Relaxed structures from a DFT study of these cases:
- a 2-atom Ni cluster on bare RuO2(110)
- a single Ni adatom on bare RuO2(110)
- a 3-atom Ni cluster on bare RuO2(110)
- a 4-atom Ni cluster on bare RuO2(110)
- a 5-atom Ni cluster on bare RuO2(110)
- a 6-atom Ni cluster on bare RuO2(110)

They can include metastable forms and reference structures, such as a clean host or a free molecule. Learned potentials proposed many of the starting structures, and made any amorphous part.

A slab (Ni3O72Ru36, net moment 5.5 μB), relaxed in PBEsol with the first 36 atoms held:
111
Lattice="11.253 0 0 -4.1649 10.4539 0 0 0 27.3" pbc="T T F"
O 0 0 2
O 8.684 1.742 2
O 6.114 3.484 2
O 3.544 5.227 2
O 0.975 6.969 2
O -1.595 8.711 2
O 2.367 0.725 3.229
Ru 4.342 0.871 3.229
Ru 9.968 0.871 3.229
O 6.316 1.017 3.229
O -0.202 2.467 3.229
Ru 1.772 2.613 3.229
Ru 7.399 2.613 3.229
O 3.747 2.759 3.229
O 8.481 4.21 3.229
Ru -0.797 4.356 3.229
Ru 4.829 4.356 3.229
O 1.177 4.502 3.229
O 5.912 5.952 3.229
Ru 2.259 6.098 3.229
Ru 7.886 6.098 3.229
O -1.393 6.244 3.229
O 3.342 7.694 3.229
Ru -0.31 7.84 3.229
Ru 5.316 7.84 3.229
O 7.291 7.986 3.229
O 0.772 9.437 3.229
Ru -2.88 9.582 3.229
Ru 2.747 9.582 3.229
O 4.721 9.728 3.229
O 0 0 4.457
O 8.684 1.742 4.457
O 6.114 3.484 4.457
O 3.544 5.227 4.457
O 0.975 6.969 4.457
O -1.595 8.711 4.457
O 4.337 0.865 5.112
O 1.772 2.603 5.111
O -0.785 4.335 5.104
O 7.882 6.09 5.102
O 5.299 7.839 5.107
O 2.733 9.585 5.109
Ru 3.055 1.736 6.326
Ru 0.495 3.474 6.317
Ru 9.172 5.22 6.297
O -0.997 6.823 6.345
Ru 6.592 6.964 6.3
Ru 4.023 8.711 6.317
Ru 1.455 10.452 6.32
O 1.968 0.128 6.387
O 6.711 1.598 6.361
Ru 8.679 1.735 6.401
O -0.605 1.872 6.385
O 4.139 3.342 6.374
Ru 6.111 3.478 6.392
O 8.079 3.617 6.37
O 1.57 5.087 6.377
Ru 3.538 5.222 6.405
O 5.508 5.359 6.376
Ru 0.966 6.965 6.413
O 2.936 7.101 6.387
O 7.685 8.567 6.359
Ru -1.597 8.701 6.388
O 0.372 8.844 6.384
O 5.119 10.312 6.361
Ru 7.088 10.446 6.397
O -0.789 4.356 7.514
O 7.915 6.103 7.498
O 5.309 7.869 7.511
O 2.74 9.59 7.543
O 4.339 0.876 7.553
O 1.782 2.601 7.555
O 11.241 0.002 8.326
O 8.665 1.678 8.331
O 6.102 3.414 8.312
O 3.484 5.207 8.34
O -1.609 8.671 8.31
O 0.919 6.955 8.357
O 5.892 5.917 9.206
Ru 4.328 0.854 9.417
Ru 1.778 2.586 9.428
Ru -0.782 4.312 9.375
Ru 7.862 6.011 9.416
Ru 5.278 7.808 9.428
Ru 2.693 9.574 9.416
O -0.182 2.457 9.544
O 8.516 4.174 9.471
Ru 4.832 4.334 9.546
O 3.308 7.725 9.508
O 7.247 7.948 9.488
O 2.383 0.712 9.578
Ru 9.95 0.825 9.613
O 6.273 0.993 9.629
Ru 7.389 2.597 9.607
O 3.736 2.737 9.62
O 1.178 4.45 9.607
O -1.431 6.149 9.571
Ru 2.236 6.115 9.615
O 0.721 9.44 9.615
Ru -2.861 9.565 9.586
O 4.663 9.661 9.617
Ru -0.419 7.807 9.662
O 8.688 1.74 10.677
O 0.927 6.965 10.672
O 7.077 10.404 10.677
O 6.261 3.697 10.832
O 3.73 5.447 10.803
O -1.859 8.453 10.928
Ni 7.668 7.518 11.305
Ni 6.965 5.24 11.537
Ni 5.104 6.485 11.483

A slab (Ni3O72Ru36, net moment 7 μB), relaxed in PBEsol with the first 36 atoms held:
111
Lattice="11.253 0 0 -4.1649 10.4539 0 0 0 27.3" pbc="T T F"
O 0 0 2
O 8.684 1.742 2
O 6.114 3.484 2
O 3.544 5.227 2
O 0.975 6.969 2
O -1.595 8.711 2
O 2.367 0.725 3.229
Ru 4.342 0.871 3.229
Ru 9.968 0.871 3.229
O 6.316 1.017 3.229
O -0.202 2.467 3.229
Ru 1.772 2.613 3.229
Ru 7.399 2.613 3.229
O 3.747 2.759 3.229
O 8.481 4.21 3.229
Ru -0.797 4.356 3.229
Ru 4.829 4.356 3.229
O 1.177 4.502 3.229
O 5.912 5.952 3.229
Ru 2.259 6.098 3.229
Ru 7.886 6.098 3.229
O -1.393 6.244 3.229
O 3.342 7.694 3.229
Ru -0.31 7.84 3.229
Ru 5.316 7.84 3.229
O 7.291 7.986 3.229
O 0.772 9.437 3.229
Ru -2.88 9.582 3.229
Ru 2.747 9.582 3.229
O 4.721 9.728 3.229
O 0 0 4.457
O 8.684 1.742 4.457
O 6.114 3.484 4.457
O 3.544 5.227 4.457
O 0.975 6.969 4.457
O -1.595 8.711 4.457
O 4.352 0.855 5.103
O 1.767 2.606 5.101
O -0.815 4.351 5.106
O 7.875 6.101 5.107
O 5.314 7.838 5.11
O 2.752 9.576 5.109
Ru 3.053 1.736 6.299
Ru 0.484 3.478 6.302
Ru 9.161 5.225 6.312
Ru 6.596 6.969 6.316
Ru 4.032 8.707 6.324
Ru 1.47 10.446 6.309
O 1.967 0.132 6.376
O 6.712 1.605 6.378
Ru 8.68 1.738 6.41
O -0.604 1.876 6.379
O 4.139 3.34 6.356
Ru 6.103 3.483 6.414
O 8.074 3.616 6.396
O 1.571 5.083 6.36
Ru 3.542 5.218 6.39
O 5.511 5.361 6.377
O -0.992 6.826 6.37
Ru 0.977 6.962 6.402
O 2.944 7.1 6.378
O 7.689 8.569 6.366
Ru -1.597 8.704 6.402
O 0.372 8.841 6.379
O 5.117 10.313 6.376
Ru 7.088 10.45 6.396
O 4.351 0.869 7.503
O 1.788 2.616 7.513
O -0.802 4.371 7.505
O 7.875 6.106 7.538
O 5.314 7.845 7.548
O 2.755 9.573 7.548
O 8.645 1.725 8.347
O 3.527 5.195 8.31
O 0.973 6.974 8.33
O -1.602 8.664 8.328
O 7.083 10.411 8.319
O 6.07 3.483 8.352
Ru 4.372 0.838 9.361
O -0.237 2.475 9.384
Ru 1.773 2.539 9.439
Ru -0.849 4.399 9.397
Ru 7.821 6.11 9.412
Ru 5.302 7.821 9.414
Ru 2.752 9.562 9.423
O 2.42 0.692 9.467
O 3.727 2.674 9.541
O 8.445 4.268 9.506
O 1.133 4.477 9.532
O 0.802 9.438 9.544
Ru 9.955 0.812 9.564
O 6.33 0.979 9.591
Ru 7.385 2.641 9.613
O 5.854 5.959 9.616
Ru 2.289 6.08 9.599
O -1.459 6.221 9.584
O 3.361 7.69 9.569
Ru -0.314 7.819 9.608
O 7.247 7.979 9.623
Ru -2.88 9.569 9.605
O 4.707 9.689 9.602
Ru 4.723 4.332 9.657
O 6.076 3.494 10.66
O 0.981 6.948 10.667
O -1.573 8.727 10.684
O 0.168 0.185 10.844
O 8.82 1.939 10.797
O 3.298 4.974 10.945
Ni -0.765 2.773 11.235
Ni 1.646 3.962 11.351
Ni 1.121 1.591 11.558

A slab (Ni3O72Ru36, net moment 6.9 μB), relaxed in PBEsol with the first 36 atoms held:
111
Lattice="11.253 0 0 -4.1649 10.4539 0 0 0 27.3" pbc="T T F"
O 0 0 2
O 8.684 1.742 2
O 6.114 3.484 2
O 3.544 5.227 2
O 0.975 6.969 2
O -1.595 8.711 2
O 2.367 0.725 3.229
Ru 4.342 0.871 3.229
Ru 9.968 0.871 3.229
O 6.316 1.017 3.229
O -0.202 2.467 3.229
Ru 1.772 2.613 3.229
Ru 7.399 2.613 3.229
O 3.747 2.759 3.229
O 8.481 4.21 3.229
Ru -0.797 4.356 3.229
Ru 4.829 4.356 3.229
O 1.177 4.502 3.229
O 5.912 5.952 3.229
Ru 2.259 6.098 3.229
Ru 7.886 6.098 3.229
O -1.393 6.244 3.229
O 3.342 7.694 3.229
Ru -0.31 7.84 3.229
Ru 5.316 7.84 3.229
O 7.291 7.986 3.229
O 0.772 9.437 3.229
Ru -2.88 9.582 3.229
Ru 2.747 9.582 3.229
O 4.721 9.728 3.229
O 0 0 4.457
O 8.684 1.742 4.457
O 6.114 3.484 4.457
O 3.544 5.227 4.457
O 0.975 6.969 4.457
O -1.595 8.711 4.457
O 4.328 0.873 5.109
O 1.768 2.61 5.111
O -0.795 4.348 5.111
O 7.899 6.08 5.104
O 5.312 7.832 5.101
O 2.729 9.578 5.106
Ru 3.051 1.741 6.318
Ru 0.485 3.478 6.326
Ru -2.075 5.217 6.314
Ru 6.602 6.963 6.296
Ru 4.023 8.706 6.3
Ru 1.455 10.453 6.313
O 1.968 0.132 6.381
O 6.715 1.601 6.369
Ru 8.684 1.735 6.401
O -0.602 1.871 6.384
O 4.143 3.34 6.361
Ru 6.11 3.478 6.405
O 8.079 3.614 6.385
O 1.57 5.084 6.375
Ru 3.543 5.221 6.392
O 5.511 5.359 6.379
O -0.999 6.83 6.38
Ru 0.969 6.964 6.41
O 2.938 7.102 6.376
O 7.687 8.565 6.354
Ru -1.604 8.708 6.417
O 0.366 8.844 6.398
O 5.115 10.309 6.358
Ru 7.087 10.443 6.388
O 4.334 0.875 7.54
O 1.769 2.617 7.55
O 7.892 6.095 7.512
O 5.347 7.847 7.498
O 2.739 9.613 7.509
O -0.79 4.344 7.553
O 8.67 1.743 8.327
O 6.092 3.421 8.333
O 3.534 5.157 8.307
O 0.915 6.951 8.344
O 7.074 10.415 8.306
O -1.65 8.696 8.359
O 3.321 7.658 9.209
Ru 4.288 0.86 9.415
Ru 1.755 2.597 9.414
Ru -0.794 4.327 9.427
Ru 7.899 6.054 9.374
Ru 5.291 7.752 9.415
Ru 2.707 9.549 9.425
O 8.501 4.199 9.549
O 5.944 5.914 9.469
Ru 2.266 6.072 9.55
O 0.737 9.467 9.511
O 4.68 9.688 9.484
O 2.315 0.731 9.618
Ru 9.993 0.849 9.587
O 6.256 0.949 9.615
O -0.189 2.453 9.574
Ru 7.38 2.566 9.612
O 3.701 2.731 9.623
Ru 4.809 4.342 9.61
O 1.165 4.479 9.619
O -1.396 6.193 9.601
Ru -0.335 7.857 9.617
O 7.25 7.891 9.575
Ru -2.998 9.555 9.665
O 8.679 1.699 10.674
O 6.117 3.485 10.665
O -1.646 8.715 10.665
O 3.695 5.439 10.845
O 1.167 7.192 10.798
O 6.823 10.2 10.938
Ni 5.066 9.271 11.308
Ni 4.381 6.991 11.541
Ni 2.524 8.248 11.492

A slab (Ni3O72Ru36, net moment 7.1 μB), relaxed in PBEsol with the first 36 atoms held:
111
Lattice="11.253 0 0 -4.1649 10.4539 0 0 0 27.3" pbc="T T F"
O 0 0 2
O 8.684 1.742 2
O 6.114 3.484 2
O 3.544 5.227 2
O 0.975 6.969 2
O -1.595 8.711 2
O 2.367 0.725 3.229
Ru 4.342 0.871 3.229
Ru 9.968 0.871 3.229
O 6.316 1.017 3.229
O -0.202 2.467 3.229
Ru 1.772 2.613 3.229
Ru 7.399 2.613 3.229
O 3.747 2.759 3.229
O 8.481 4.21 3.229
Ru -0.797 4.356 3.229
Ru 4.829 4.356 3.229
O 1.177 4.502 3.229
O 5.912 5.952 3.229
Ru 2.259 6.098 3.229
Ru 7.886 6.098 3.229
O -1.393 6.244 3.229
O 3.342 7.694 3.229
Ru -0.31 7.84 3.229
Ru 5.316 7.84 3.229
O 7.291 7.986 3.229
O 0.772 9.437 3.229
Ru -2.88 9.582 3.229
Ru 2.747 9.582 3.229
O 4.721 9.728 3.229
O 0 0 4.457
O 8.684 1.742 4.457
O 6.114 3.484 4.457
O 3.544 5.227 4.457
O 0.975 6.969 4.457
O -1.595 8.711 4.457
O 4.341 0.872 5.11
O 1.775 2.612 5.109
O -0.793 4.353 5.107
O 7.894 6.093 5.104
O 5.311 7.844 5.107
O 2.741 9.587 5.111
Ru 5.623 0.003 6.319
Ru 3.058 1.742 6.315
Ru 0.49 3.483 6.318
Ru -2.076 5.223 6.305
Ru 6.597 6.972 6.306
Ru 4.031 8.712 6.315
O 1.969 0.138 6.37
O 6.716 1.609 6.38
Ru 8.685 1.743 6.401
O -0.599 1.879 6.374
O 4.145 3.347 6.371
Ru 6.111 3.487 6.405
O 8.08 3.621 6.374
O 1.577 5.089 6.375
Ru 3.546 5.228 6.396
O 5.513 5.367 6.37
O -0.993 6.835 6.375
Ru 0.975 6.968 6.401
O 2.943 7.108 6.372
O 7.687 8.574 6.37
Ru -1.598 8.713 6.405
O 0.371 8.847 6.38
O 5.119 10.317 6.373
Ru -4.164 10.452 6.396
O 4.337 0.875 7.543
O 1.774 2.612 7.535
O -0.79 4.35 7.536
O 7.889 6.096 7.501
O 5.318 7.839 7.537
O 2.74 9.587 7.528
O 8.679 1.766 8.326
O 6.105 3.474 8.332
O 3.554 5.226 8.316
O 0.953 6.966 8.327
O -1.587 8.725 8.332
O -4.159 10.446 8.316
Ru 4.32 0.887 9.417
Ru 1.781 2.608 9.397
Ru -0.784 4.347 9.41
Ru 7.914 6.08 9.358
Ru 2.731 9.594 9.399
O -0.171 2.481 9.55
O 8.513 4.225 9.547
O 1.176 4.468 9.548
O 5.966 5.955 9.511
O -1.394 6.21 9.546
O 3.332 7.721 9.528
Ru 5.367 7.808 9.455
O 7.31 7.935 9.509
O 4.694 9.729 9.525
O 2.358 0.749 9.595
Ru 9.993 0.895 9.59
O 6.279 0.997 9.552
Ru 7.393 2.611 9.607
O 3.722 2.761 9.595
Ru 4.816 4.388 9.625
Ru 2.247 6.066 9.591
Ru -0.309 7.847 9.607
O 0.778 9.479 9.553
Ru -2.913 9.583 9.624
O 8.684 1.747 10.681
O 6.109 3.494 10.662
O 0.97 6.966 10.682
O -1.605 8.712 10.663
O 3.634 5.374 10.892
O 6.983 10.314 10.89
Ni 4.036 7.136 11.354
Ni 5.502 9.282 11.359
Ni 5.381 7.79 12.944

A slab (Ni3O72Ru36, net moment 7.1 μB), relaxed in PBEsol with the first 36 atoms held:
111
Lattice="11.253 0 0 -4.1649 10.4539 0 0 0 27.3" pbc="T T F"
O 0 0 2
O 8.684 1.742 2
O 6.114 3.484 2
O 3.544 5.227 2
O 0.975 6.969 2
O -1.595 8.711 2
O 2.367 0.725 3.229
Ru 4.342 0.871 3.229
Ru 9.968 0.871 3.229
O 6.316 1.017 3.229
O -0.202 2.467 3.229
Ru 1.772 2.613 3.229
Ru 7.399 2.613 3.229
O 3.747 2.759 3.229
O 8.481 4.21 3.229
Ru -0.797 4.356 3.229
Ru 4.829 4.356 3.229
O 1.177 4.502 3.229
O 5.912 5.952 3.229
Ru 2.259 6.098 3.229
Ru 7.886 6.098 3.229
O -1.393 6.244 3.229
O 3.342 7.694 3.229
Ru -0.31 7.84 3.229
Ru 5.316 7.84 3.229
O 7.291 7.986 3.229
O 0.772 9.437 3.229
Ru -2.88 9.582 3.229
Ru 2.747 9.582 3.229
O 4.721 9.728 3.229
O 0 0 4.457
O 8.684 1.742 4.457
O 6.114 3.484 4.457
O 3.544 5.227 4.457
O 0.975 6.969 4.457
O -1.595 8.711 4.457
O 4.344 0.862 5.112
O 1.78 2.608 5.109
O -0.804 4.351 5.102
O 7.884 6.103 5.104
O 5.314 7.846 5.107
O 2.742 9.588 5.112
Ru 5.625 0.003 6.33
Ru 3.061 1.735 6.323
Ru 0.492 3.481 6.307
Ru 9.166 5.226 6.303
Ru 6.602 6.974 6.311
Ru 4.028 8.718 6.315
O 1.972 0.131 6.39
O 6.714 1.607 6.38
Ru 8.681 1.744 6.407
O -0.601 1.878 6.382
O 4.145 3.342 6.357
Ru 6.109 3.487 6.4
O 8.078 3.621 6.372
O 1.577 5.086 6.362
Ru 3.546 5.223 6.364
O 5.513 5.366 6.365
O -0.99 6.827 6.375
Ru 0.982 6.965 6.407
O 2.947 7.105 6.368
O 7.696 8.572 6.381
Ru -1.588 8.705 6.412
O 0.376 8.846 6.386
O 5.118 10.321 6.379
Ru -4.163 10.452 6.403
O 1.781 2.604 7.527
O -0.815 4.34 7.5
O 7.88 6.096 7.523
O 5.315 7.844 7.52
O 2.743 9.58 7.544
O 4.341 0.878 7.559
O 6.13 3.469 8.326
O 3.547 5.2 8.276
O 0.953 6.978 8.336
O 7.078 10.439 8.327
O 8.664 1.721 8.35
O -1.585 8.698 8.358
Ru 4.313 0.83 9.439
Ru 1.683 2.584 9.425
Ru -0.84 4.348 9.358
O 1.096 4.469 9.408
Ru 7.873 6.095 9.396
Ru 5.299 7.836 9.384
Ru 2.727 9.546 9.415
O 8.472 4.218 9.546
Ru 4.824 4.423 9.536
Ru 2.291 6.003 9.53
O 5.917 5.993 9.49
O -1.424 6.209 9.542
O 3.35 7.662 9.54
O 2.355 0.73 9.589
Ru 9.952 0.83 9.635
O 6.274 0.967 9.591
O -0.226 2.476 9.571
Ru 7.387 2.59 9.613
O 3.704 2.739 9.617
Ru -0.316 7.808 9.623
O 7.258 7.953 9.554
O 0.776 9.426 9.564
Ru -2.9 9.568 9.638
O 4.68 9.684 9.58
O 8.671 1.717 10.689
O -1.612 8.681 10.692
O 6.159 3.622 10.802
O 1.049 6.839 10.82
O 7.074 10.435 10.751
Ni 3.064 3.636 11.115
Ni 2.141 5.781 11.853
Ni 5.008 4.319 11.99
O 3.334 4.693 12.596

A slab (Ni3O72Ru36, net moment 5.8 μB), relaxed in r2SCAN+rVV10 with the first 36 atoms held:
111
Lattice="11.253 0 0 -4.1649 10.4539 0 0 0 27.3" pbc="T T F"
O 0 0 2
O 8.684 1.742 2
O 6.114 3.484 2
O 3.544 5.227 2
O 0.975 6.969 2
O -1.595 8.711 2
O 2.367 0.725 3.229
Ru 4.342 0.871 3.229
Ru 9.968 0.871 3.229
O 6.316 1.017 3.229
O -0.202 2.467 3.229
Ru 1.772 2.613 3.229
Ru 7.399 2.613 3.229
O 3.747 2.759 3.229
O 8.481 4.21 3.229
Ru -0.797 4.356 3.229
Ru 4.829 4.356 3.229
O 1.177 4.502 3.229
O 5.912 5.952 3.229
Ru 2.259 6.098 3.229
Ru 7.886 6.098 3.229
O -1.393 6.244 3.229
O 3.342 7.694 3.229
Ru -0.31 7.84 3.229
Ru 5.316 7.84 3.229
O 7.291 7.986 3.229
O 0.772 9.437 3.229
Ru -2.88 9.582 3.229
Ru 2.747 9.582 3.229
O 4.721 9.728 3.229
O 0 0 4.457
O 8.684 1.742 4.457
O 6.114 3.484 4.457
O 3.544 5.227 4.457
O 0.975 6.969 4.457
O -1.595 8.711 4.457
O 4.35 0.865 5.097
O 1.772 2.61 5.094
O -0.806 4.354 5.099
O 7.879 6.097 5.101
O 5.313 7.837 5.102
O 2.75 9.579 5.101
Ru 3.05 1.744 6.318
Ru 0.489 3.474 6.319
Ru 9.167 5.223 6.328
Ru 6.599 6.969 6.329
Ru 4.032 8.709 6.331
Ru 1.466 10.451 6.323
O 1.975 0.142 6.377
O 6.705 1.597 6.383
Ru 8.681 1.738 6.418
O -0.596 1.882 6.377
O 4.136 3.339 6.38
Ru 6.109 3.485 6.432
O 8.085 3.627 6.396
O 1.566 5.078 6.373
Ru 3.541 5.225 6.425
O 5.518 5.372 6.392
O -1.001 6.819 6.375
Ru 0.971 6.966 6.414
O 2.947 7.114 6.388
O 7.685 8.561 6.371
Ru -1.596 8.708 6.413
O 0.377 8.857 6.379
O 5.113 10.304 6.38
Ru -4.163 10.449 6.412
O 4.353 0.873 7.549
O 1.779 2.615 7.538
O -0.79 4.367 7.547
O 7.884 6.113 7.575
O 5.317 7.846 7.579
O 2.754 9.582 7.579
O 8.655 1.722 8.343
O 0.967 6.986 8.345
O -1.607 8.688 8.35
O 7.094 10.414 8.338
O 6.098 3.488 8.379
O 3.534 5.227 8.352
Ru 4.389 0.861 9.401
O -0.228 2.481 9.429
Ru -0.843 4.42 9.432
Ru 7.839 6.124 9.432
Ru 5.313 7.84 9.431
Ru 2.758 9.582 9.434
Ru 1.802 2.579 9.473
O 2.436 0.71 9.551
Ru 9.96 0.841 9.566
O 3.758 2.713 9.582
O 8.457 4.271 9.563
O 1.151 4.513 9.591
Ru 2.259 6.134 9.622
O 3.361 7.709 9.636
O 0.808 9.449 9.617
Ru -2.859 9.579 9.646
O 6.351 1.002 9.672
Ru 7.42 2.643 9.673
Ru 4.785 4.336 9.673
O 5.87 5.97 9.67
O -1.443 6.254 9.656
Ru -0.315 7.852 9.681
O 7.257 7.999 9.68
O 4.721 9.717 9.668
O 6.117 3.489 10.764
O 0.955 6.963 10.78
O -1.573 8.738 10.796
O 0.147 0.161 10.887
O 8.854 1.962 10.874
O 3.323 5.045 10.905
Ni -0.74 2.822 11.319
Ni 1.72 3.989 11.42
Ni 1.19 1.557 11.575

A slab (Ni3O72Ru36), relaxed in RPBE with the first 36 atoms held:
111
Lattice="11.253 0 0 -4.1649 10.4539 0 0 0 27.3" pbc="T T F"
O 0 0 2
O 8.684 1.742 2
O 6.114 3.484 2
O 3.544 5.227 2
O 0.975 6.969 2
O -1.595 8.711 2
O 2.367 0.725 3.229
Ru 4.342 0.871 3.229
Ru 9.968 0.871 3.229
O 6.316 1.017 3.229
O -0.202 2.467 3.229
Ru 1.772 2.613 3.229
Ru 7.399 2.613 3.229
O 3.747 2.759 3.229
O 8.481 4.21 3.229
Ru -0.797 4.356 3.229
Ru 4.829 4.356 3.229
O 1.177 4.502 3.229
O 5.912 5.952 3.229
Ru 2.259 6.098 3.229
Ru 7.886 6.098 3.229
O -1.393 6.244 3.229
O 3.342 7.694 3.229
Ru -0.31 7.84 3.229
Ru 5.316 7.84 3.229
O 7.291 7.986 3.229
O 0.772 9.437 3.229
Ru -2.88 9.582 3.229
Ru 2.747 9.582 3.229
O 4.721 9.728 3.229
O 0 0 4.457
O 8.684 1.742 4.457
O 6.114 3.484 4.457
O 3.544 5.227 4.457
O 0.975 6.969 4.457
O -1.595 8.711 4.457
O 4.348 0.856 5.144
O 1.766 2.606 5.142
O -0.812 4.348 5.147
O 7.878 6.098 5.145
O 5.315 7.839 5.146
O 2.751 9.579 5.146
O 1.972 0.136 6.447
O 6.71 1.603 6.449
Ru 3.048 1.741 6.385
O 4.138 3.337 6.423
Ru 0.487 3.477 6.388
O 1.57 5.079 6.424
Ru 9.165 5.224 6.393
O 5.515 5.366 6.443
O -0.992 6.823 6.441
Ru 6.599 6.97 6.388
O 2.948 7.106 6.446
O 7.688 8.567 6.432
Ru 4.032 8.71 6.399
O 5.116 10.311 6.446
Ru 1.469 10.447 6.385
Ru 8.68 1.739 6.488
O -0.601 1.881 6.452
Ru 6.104 3.484 6.494
O 8.076 3.621 6.472
Ru 3.544 5.219 6.454
Ru 0.98 6.961 6.478
Ru -1.595 8.704 6.479
O 0.377 8.844 6.452
Ru -4.163 10.451 6.47
O 4.351 0.874 7.627
O -0.798 4.372 7.635
O 1.782 2.612 7.652
O 7.876 6.109 7.66
O 5.318 7.849 7.667
O 2.759 9.576 7.671
O 3.53 5.2 8.415
O -1.605 8.665 8.448
O 7.08 10.415 8.431
O 8.648 1.719 8.469
O 6.066 3.483 8.475
O 0.982 6.96 8.45
Ru 4.369 0.844 9.514
O 2.416 0.694 9.64
O -0.248 2.473 9.599
Ru 1.764 2.547 9.633
Ru -0.845 4.389 9.565
Ru 7.821 6.112 9.564
Ru 5.308 7.823 9.559
Ru 2.75 9.562 9.577
Ru 9.959 0.812 9.733
O 3.724 2.684 9.722
O 8.443 4.263 9.665
O 3.367 7.69 9.728
O 0.796 9.437 9.708
O 6.329 0.984 9.782
Ru 7.377 2.643 9.78
Ru 4.705 4.352 9.835
O 1.143 4.473 9.753
O 5.851 5.963 9.8
Ru 2.312 6.067 9.772
O -1.456 6.22 9.754
Ru -0.307 7.813 9.772
O 7.253 7.984 9.818
Ru -2.878 9.575 9.779
O 4.706 9.695 9.784
O 6.065 3.504 10.863
O 0.999 6.951 10.874
O -1.57 8.724 10.887
O 8.81 1.915 11.016
O 0.157 0.155 11.079
O 3.326 5.02 11.205
Ni -0.806 2.817 11.55
Ni 1.668 3.962 11.661
Ni 1.118 1.571 11.851

A slab (Ni3O72Ru36, net moment 6.7 μB), relaxed in r2SCAN+rVV10 with the first 36 atoms held:
111
Lattice="11.253 0 0 -4.1649 10.4539 0 0 0 27.3" pbc="T T F"
O 0 0 2
O 8.684 1.742 2
O 6.114 3.484 2
O 3.544 5.227 2
O 0.975 6.969 2
O -1.595 8.711 2
O 2.367 0.725 3.229
Ru 4.342 0.871 3.229
Ru 9.968 0.871 3.229
O 6.316 1.017 3.229
O -0.202 2.467 3.229
Ru 1.772 2.613 3.229
Ru 7.399 2.613 3.229
O 3.747 2.759 3.229
O 8.481 4.21 3.229
Ru -0.797 4.356 3.229
Ru 4.829 4.356 3.229
O 1.177 4.502 3.229
O 5.912 5.952 3.229
Ru 2.259 6.098 3.229
Ru 7.886 6.098 3.229
O -1.393 6.244 3.229
O 3.342 7.694 3.229
Ru -0.31 7.84 3.229
Ru 5.316 7.84 3.229
O 7.291 7.986 3.229
O 0.772 9.437 3.229
Ru -2.88 9.582 3.229
Ru 2.747 9.582 3.229
O 4.721 9.728 3.229
O 0 0 4.457
O 8.684 1.742 4.457
O 6.114 3.484 4.457
O 3.544 5.227 4.457
O 0.975 6.969 4.457
O -1.595 8.711 4.457
O 4.338 0.873 5.098
O 1.772 2.613 5.101
O -0.795 4.354 5.1
O 7.886 6.098 5.099
O 5.313 7.842 5.097
O 2.745 9.583 5.098
Ru 5.622 0.003 6.316
Ru 3.057 1.742 6.326
Ru 0.488 3.484 6.331
Ru -2.082 5.226 6.318
Ru 6.585 6.98 6.327
Ru 4.043 8.703 6.326
O 1.978 0.144 6.376
O 6.711 1.597 6.379
Ru 8.685 1.741 6.416
O -0.593 1.887 6.393
O 4.142 3.336 6.376
Ru 6.115 3.485 6.411
O 8.088 3.631 6.38
O 1.572 5.08 6.393
Ru 3.549 5.223 6.424
O 5.518 5.373 6.377
O -1 6.823 6.38
Ru 0.976 6.968 6.416
O 2.951 7.111 6.384
O 7.683 8.566 6.377
Ru -1.595 8.71 6.411
O 0.379 8.856 6.379
O 5.118 10.307 6.384
Ru -4.16 10.451 6.424
O 7.867 6.11 7.532
O 2.741 9.586 7.535
O 4.339 0.873 7.573
O 1.777 2.61 7.569
O -0.79 4.351 7.577
O 5.315 7.841 7.566
O 6.113 3.471 8.348
O -1.583 8.717 8.348
O 8.683 1.753 8.352
O 3.579 5.206 8.355
O 0.964 6.965 8.352
O -4.133 10.429 8.355
Ru 4.339 0.872 9.427
Ru 1.795 2.598 9.42
Ru -0.746 4.321 9.431
Ru 7.997 6.022 9.394
Ru 2.733 9.592 9.382
O 3.318 7.729 9.542
Ru 5.305 7.847 9.54
O 4.679 9.737 9.542
O 2.379 0.736 9.648
Ru 9.965 0.869 9.605
O 6.296 0.999 9.609
O -0.158 2.445 9.619
O 3.74 2.744 9.648
O 1.214 4.468 9.62
O 5.997 5.917 9.596
Ru 2.26 6.101 9.605
O 7.354 7.919 9.596
O 0.781 9.461 9.609
Ru 7.398 2.596 9.684
O 8.54 4.184 9.652
Ru 4.864 4.332 9.658
O -1.348 6.198 9.652
Ru -0.294 7.847 9.684
Ru -2.845 9.558 9.658
O 8.666 1.729 10.77
O 6.128 3.486 10.809
O 0.98 6.989 10.77
O -1.591 8.697 10.809
O 3.65 5.33 10.881
O 7.031 10.317 10.88
Ni 6.639 6.944 11.293
Ni 5.902 9.078 11.65
Ni 4.385 6.835 11.652
